Calculated properties

Calculations on interstitial H near the Al2SiO5/GaN(0001) interface (0.3 Å into GaN from interface 2, N face (000-1) of GaN against Al2SiO5, bonded to 1 N at charge +1 and to 1 Si at charge -1) with TASK (remark: one site in one model; a metastable level in HSE06; the H stays a proton, with its electrons on the stack's own atoms; the same calculation in HSE06 missed its lab check) yield a transition level above valence band of GaN (0/-1) of 1.71 eV.
With TASK, we obtain for vacant O site near the boundary between SiO2 and GaN(1-100) (z = 3.9 Å into a-SiO2 (z = 0 at interface 1), bonding neighbors: 2 Si) (remark: one site in one model; a metastable level in HSE06; the same calculation in HSE06 missed its lab check) a transition level above valence band of GaN (+2/+1) of 1.07 eV and a transition level above valence band of GaN (+1/0) of 0.03 eV.
Calculations on an N vacancy with added 2 H near the interface of Al2O3 on GaN(0001) (1.5 Å into the GaN from interface 1, the Ga face, (0001), of GaN against Al2O3) with r²SCAN (remark: one site in one model; one charge is only metastable; an unsure charge correction; the same calculation in HSE06 missed its lab check) yield a transition level above valence band of GaN (-1/-3) of 3.21 eV and a transition level above valence band of GaN (-2/-3) of 3.21 eV.
Calculations on vacant N site near the boundary between HfO2 and GaN(0001) (1.5-Å depth in GaN relative to interface 1, (0001) (Ga-polar) GaN face adjoining HfO2, bonded to 4 Ga atoms) with HISS (remark: one site in one model; one charge is only metastable; not converged with the cell's size; the same calculation in HSE06 missed its lab check) yield a transition level above valence band of GaN (-1/-2) of 4.35 eV, a transition level above valence band of GaN (-1/-3) of 4.36 eV and a transition level above valence band of GaN (-2/-3) of 4.38 eV.